r²SCAN+rVV10 predicts that Hf(NEtMe)4 adsorbed on bare hexagonal La2O3(0001) (coverage 0.83 per nm², intact) (remark: not checked against measurements) has an E_slab+ads − E_slab − E_ads,free of -2.70 eV.
HSE06 at r²SCAN's lattice predicts that O on P's site next to P on In's site in zinc-blende InP (space group F-43m) (charge +3, C3v symmetry, local vibrational mode: the 2nd highest of 5 found about its light atoms, 2-fold degenerate) has a harmonic mode frequency ω (64-site supercell, Brillouin zone sampled at one point) of 431 1/cm.
transition-state theory on HSE06-D3(BJ)//r²SCAN+rVV10 predicts that the reaction InCH3(g) + H* → InH(CH3)* (insertion in a surface bond) at a surface N atom on H-covered AlN(000-1) (H on three top atoms in four, 1.00 nm² cell) (remark: not checked against measurements) has a log10 reaction rate (s⁻¹ per free site, from the gas, 1 Torr, 1100 °C) of 1.7, a log10 reaction rate (s⁻¹ per free site, from the gas, 1 Torr, 1350 °C) of 2.0, a log10 reaction rate (s⁻¹ per free site, from the gas, 1 Torr, 1600 °C) of 2.2, a log10(kf/s⁻¹) at 1100 °C starting from the adsorbed pre-reaction complex of 7.7, a log10(kf/s⁻¹) at 1350 °C starting from the adsorbed pre-reaction complex of 8.6 and a log10(kf/s⁻¹) at 1600 °C starting from the adsorbed pre-reaction complex of 9.3.
RPBE gives an Nb monomer on Nb(100) (remark: the same calculation in r2SCAN+rVV10 missed its lab check on metal adatoms) an Eb of the adatom relative to the free atom (negative = bound) of -6.093 eV.
HSE06 hybrid DFT predicts that oxygen interstitial near the heterointerface of an amorphous ZrO₂ film on amorphous Al₂O₃ (in a-Al₂O₃ 1.2 Å from interface 2, nearest neighbours 1 Al + 1 O + 1 Zr when q = 0, 2 Al + 1 Zr when q = -2) (remark: one site in one model; a metastable level; the defect moves or rebonds away from this site; not converged with the cell's size; its depth differs with its charge; this method missed its lab check; includes rebonding) has a vertical charge transition level above the VBM of amorphous ZrO₂ (charge -1 → -2) of 4.03 eV, a relaxation energy after the vertical transition from charge -1 to -2 of 2.30 eV, a vertical charge transition level above the VBM of amorphous ZrO₂ (charge -2 → -1) of 0.24 eV, a relaxation energy after the vertical transition from charge -2 to -1 of 1.49 eV and a ΔQ between the relaxed geometries of charge states -1 and -2 of 13.4 amu^½ Å.
rev-vdW-DF2 predicts that the band of the C-O stretch of CO bonded to Ru (the lower in wavenumber of 2 such; one mode per cell) at the reacting site after the step O-Ru(C5H5)(CO)2* + H2O → O-Ru(OH)(CO)2* + CpH (earlier: RuCpEt(CO)2 binds at O-H and loses Et as C2H6) on low-cristobalite SiO₂(101) (single-silanol coverage: 4.9 nm⁻²) (supercell cross-section 1.6 nm²) (remark: the product may have lower forms) has a mean length of the bonds involved in the stretch of 1.156 Å.
PBE0-D3(BJ)//ωB97X-D3(BJ) gives the reactant-side complex along the gas-phase abstraction path from GaF₃ + GeH₃ to GaF₂ + GeH₃F (calculated as a doublet) (remark: not checked against measurements) an enthalpy at 298 K with respect to the infinitely separated reactants of -50.9 kJ mol⁻¹.
r²SCAN+rVV10 on r²SCAN geometries predicts that a single Y atom inserted into an amorphous SiCN:H network with 21 at.% H (charge state +1, EF at midgap, averaged over the lowest-energy site of each cell) (remark: not checked against measurements; the glass is a bond-switching model; the guest binds to a flaw of the glass in some cells; the glass settled further in some cells) has an E_sol vs. bulk Y of -2.53 eV and a solution energy referenced to the isolated Y atom of -6.86 eV.
r²SCAN on HSE06 geometries predicts that a substitutional magnesium impurity at the zirconium site next to a substitutional niobium impurity at the zirconium site in baddeleyite (zirconia) (charge -2, spin 1/2, about C1 symmetry, nucleus: Nb with 7 O at 1.99 to 2.28 Å, part of the defect and with the most spin) (remark: transition-metal guests' couplings missed their lab check; much of the isotropic part may be the PAW potential's error; the PAW potential put a test molecule's isotropic part far off; the orbital term is left out, and may be large; in a test radical the isotropic part was over 25% off the all-electron value) has an A_iso(⁹³Nb) of -257 MHz.
LC-ωPBE-D3(BJ)/SMD//B3LYP-D4 predicts that aqueous Si-O scission with the HF/H₃O⁺ pair as the etchant (Si(OH)₃-OSi(OSiH₃)₃ cluster for SiO₂) (3 additional explicit water molecules, 1 M preassociated etchant, associative pathway) (remark: this method missed its lab check) has a Gibbs energy of activation at 25 °C taken as the largest increase from the reactants or any preceding minimum of 65.2 kJ mol⁻¹ and a log₁₀(k_TST/s⁻¹) per bond (25 °C, [preassociated etchant] = 1 M) of 1.4.
HSE06 ΔSCF gives an Al atom (bonded to 5 O at 1.81 to 1.98 Å and 1 F at 2.10 Å; bonded to the added F; 1.8 Å into the amorphous Al2O3 from the interface at the Ga face (0001) of Al0.25Ga0.75N) at an O vacancy with added F (charge +1; 0.8 Å into the amorphous Al2O3 from the interface at the Ga face (0001) of Al0.25Ga0.75N) in a stack of Al₀.₂₅Ga₀.₇₅N(0001)–Al₂O₃ interface structure (remark: atoms' shifts narrowly missed their lab check; one small model of the interface; the glass has partly ordered; the frozen core made Al's shifts 12% off in test molecules) an Al 2p BE shift vs. the same atom without the defect of 0.92 eV.
r2SCAN meta-GGA predicts that an O atom (bonded to 1 Ga and 2 Zn; 2.82 Å from the defect) at an O vacancy (charge 0; the missing O was bonded to 1 Ga and 2 Zn; nearest metals Zn at 1.6 Å, Zn at 1.6 Å, Ga at 1.6 Å, Zn at 3.3 Å and Zn at 3.4 Å) in amorphous Ga-Zn oxide (Ga:Zn = 1:2) (remark: such values missed their lab check; a learned potential made the glass) has a ¹⁷O quadrupole coupling C_Q (eQV_zz/h) of 4.55 MHz and an electric field gradient asymmetry parameter of 0.81.
r²SCAN with semicore states predicts that a Ga atom (bonded to 5 O at 1.82 to 2.02 Å) in amorphous In-Ga oxide (In:Ga = 3:1) (defect-free, quenched sample 8) (remark: such values missed their lab check; a learned potential made the glass; the sign means little, as η is near 1) has a ⁷¹Ga quadrupolar coupling constant C_Q of 5.2 MHz.
r²SCAN-D4//ωB97X-D3(BJ) predicts that the gas-phase formation of Si(CH₃)₂(OCH₃)₂ and CH₄ from Si(CH₃)₃(OCH₃) and CH₃OH by protonolysis (remark: the same calculation in ωB97M-V missed its lab check on activation energies) has an activation enthalpy ΔH‡ at 298 K for the singlet pathway from isolated reactants of 149.6 kJ mol⁻¹.
rev-vdW-DF2 with HSE06 band edges predicts that interstitial oxygen in rhombohedral bismuth selenide (chemical potentials referenced to the elemental phases) (remark: a lower state may be missing; not checked against measurements) has a formation energy for EF in the middle of the band gap of -0.38 eV and a q minimizing the formation energy E_f(q) at EF = Eg/2 above the VBM of 0.00 e.
r2SCAN meta-GGA gives an O interstitial near where SiO₂ meets the (1-100) face of GaN (defect bonded to 2 Ga and 1 Si at q = +2 and to 1 Ga and 1 Si at q = -2, located in amorphous SiO₂ 0.7 Å from interface 1) (remark: one site in one model; includes a wider rearrangement of the stack; the defect moves or rebonds away from this site; the same calculation in HSE06 missed its lab check) a spacing of the (q/q−1) and (q+1/q) charge transition levels, U_eff = ε(q/q−1) − ε(q+1/q), at q = +1 of 0.13 eV and a spacing of the (q/q−1) and (q+1/q) charge transition levels, U_eff = ε(q/q−1) − ε(q+1/q), at q = 0 of 1.67 eV.
binary-encounter-Bethe (BEB) theory on G0W0 levels//ωB97X-D3(BJ) gives gaseous RuFCl2 (name: dichlorofluororuthenium) (remark: not checked against measurements) a Maxwellian-averaged ionization rate coefficient at an electron temperature of 2 eV of 2.3e-16 m³/s, a Maxwellian-averaged ionization rate coefficient at an electron temperature of 3 eV of 2.2e-15 m³/s, a Maxwellian-averaged ionization rate coefficient at an electron temperature of 5 eV of 1.6e-14 m³/s and a Maxwellian-averaged ionization rate coefficient at an electron temperature of 10 eV of 8.5e-14 m³/s.
LAK + Landauer transport predicts that Ru solute at the Σ9 (114)[1-10] STGB in bcc W (dopant on W site, 2.35 dopant atoms/nm²) (remark: the same calculation in r2SCAN missed its lab check on pure metals' clean boundaries; may not be converged) has a ΔRA relative to the clean boundary of 0.080 fΩ m², an ASR (area-specific resistance) of 1.62 fΩ m², an average electron reflection coefficient of 55.4 % and a Landauer conductance divided by cross-sectional area of 0.3416 ×10¹⁵ S/m².
r2SCAN meta-GGA gives an O atom (bonded to 3 Ga; to 3 Ga and 1 Zn without the defect; 3.85 Å from the defect) at an O vacancy with one H 3.3 Å away (charge -1; as H on metal; the missing O was bonded to 2 Ga and 1 Zn; the metals nearest to the vacant site are In at 1.5 Å, Ga at 1.8 Å, Zn at 2.1 Å, In at 3.2 Å and Ga at 3.3 Å) in non-crystalline In–Ga–Zn oxide with [In]:[Ga]:[Zn] = 1:2:1 (remark: such values missed their lab check; a learned potential made the glass; metals trap two of the electrons, and in HSE06 such forms are almost never as stable as charge +1) a ¹⁷O quadrupole coupling C_Q (eQV_zz/h) of 3.88 MHz and an electric field gradient asymmetry parameter of 0.03.
DD-r²SCAN predicts that a substitutional fluorine impurity at the carbon site next to a missing carbon atom in 4H-silicon carbide (C(k) and C(k) sites, total magnetization 1 μ_B (q = 0) and 0 μ_B (q = -1)) (remark: such values missed their lab check) has a vertical emission energy for radiative electron capture at charge state 0 of 0.46 eV, a vertical optical ionization energy, electron to the conduction band, initial charge state -1 of 1.80 eV, a vertical emission energy for radiative hole capture at charge state -1 of 1.70 eV and a vertical photoionisation energy for hole release from charge state 0 of 3.04 eV.
PBEsol on HSE06 geometries predicts that a vacancy of O next to a vacancy of O in β-Ga2O3 (space group C2/m) (charge +1, spin 1/2, on the O site with 3 Ga at a mean 1.91 Å and the O site with 3 Ga at a mean 1.87 Å, about C1 symmetry, nucleus: Ga with 3 O at 1.87 to 1.91 Å and 1 Ga at 2.56 Å, 2.56 Å from the atom with the most spin) (remark: this charge is never the stable one; the isotropic part lacks core polarization) has a gallium-69 contact hyperfine constant of 837 MHz and a b(⁶⁹Ga) (axial hf term, A∥ = a + 2b) of 25.3 MHz.
optB88-vdW//rev-vdW-DF2 predicts that Rh(PF₃)₂/RhSi(011) (MnP-type, b < a < c setting, Si-terminated) with 12.6 Si/nm² preadsorbed (cell cross-section 1.58 nm^2) (remark: the same calculation in rev-vdW-DF2 missed its lab check on clean surfaces; the search may have missed a lower arrangement of the layer) has a ΔEf [Rh(s), HF(g), PH₃(g), H₂(g) reference] of -5.88 eV and a ΔE_ads relative to the clean surface (positive = weaker adsorption) of 0.15 eV.
binary-encounter-Bethe (BEB) theory on Hartree-Fock orbitals with an ωB97M-V threshold predicts that gaseous Sn(NHMe)4 (name: tetrakis(methylamido)tin) (remark: this method missed its lab check) has a total electron-impact ionization cross section at the peak of 24.6 Å².
DD-RSH-CAM gives a substitutional rhodium impurity at the beryllium site in wurtzite beryllium oxide (space group P6₃mc) (remark: less sure for a partly filled d or f shell; the host's gap may be too wide) a (-1/-2) thermodynamic transition level above the valence band edge of 8.85 eV, a (-1/-2) thermodynamic transition level below the conduction band edge of 2.81 eV, a (-2/-3) thermodynamic transition level above the valence band edge of 9.52 eV and a (-2/-3) thermodynamic transition level below the conduction band edge of 2.14 eV.